Formula; Space group; Theory; Remark; Result
Ag2PbAuBr8; P2/m, monoclinic; r2SCAN+rVV10; -; "sizes of spin moments (with spin-orbit coupling, Ag) 0.16 μB; net spin moment (with spin-orbit coupling) 1.21 μB per formula unit"
LaSbS; P4/nmm, tetragonal; r2SCAN+rVV10; -; volume 26.3 Å³/atom
TiW7; R-3m, rhombohedral; r²SCAN; -; resistivity times mean free path along worst axis 13.8 ×10⁻¹⁶ Ω m²
Cs2S2O3·H2O; C2/m; r2SCAN shifted to the HSE06 gap; -; "onset of direct absorption at 1 per μm 5.60 eV; calculated onset above band gap 0.08 eV; onset of direct absorption at 10 per μm 5.67 eV; direct absorption at 589 nm 0.00 per μm; efficiency of an ideal solar cell 0.5 μm thick by direct absorption 0.0 %"
CePa3Se8; R-3m, rhombohedral; r2SCAN+rVV10; -; energy of formation -1.68 eV/atom
W2Cr3Si; R-3m, rhombohedral; r²SCAN; -; mean spins with what they induce (Cr) 0.49 μB
Nb4MoMn; P4/mmm; r²SCAN; -; "unscreened plasma energy of free electrons 6.27 eV; least unscreened plasma energy over polarisations 4.67 eV; lowest plasmon 11.31 eV; plasmonic quality −ε1/ε2 at 633 nm 0.07; sunlight absorbed by an opaque piece 34 %; daylight through a 10 nm film 13 %"
Zn5Ge; Cmmm, orthorhombic; r²SCAN; -; "interband ε2 (3 eV) 8.3; interband ε2 (5 eV) 2.0"
W2MoTe4S2; P3m1; HSE; -; calculated band gap 0.00 eV
La3CuO; Pnma, orthorhombic; r²SCAN; metallic, and in good metals electrons carry most of the heat; "bulk over shear modulus 2.49; longitudinal sound speed 3.80 km/s; transverse sound speed 1.95 km/s; mean sound speed 2.18 km/s; Debye temperature 224 K; minimum lattice thermal conductivity 0.51 W/(m K)"
CrW2Se4S2; Pc, monoclinic; r2SCAN+rVV10; -; "elastic constant (C44) 74.9 GPa; elastic constant (C55) 16.6 GPa; elastic constant (C66) 15.5 GPa; elastic constant (C15) -0.4 GPa; elastic constant (C25) -0.7 GPa; elastic constant (C35) -14.6 GPa"
Y6O5F8; C222, orthorhombic; r²SCAN; -; "mean Bader charge (Y) 2.31 e; mean Bader charge (O) -1.44 e; mean Bader charge (F) -0.83 e"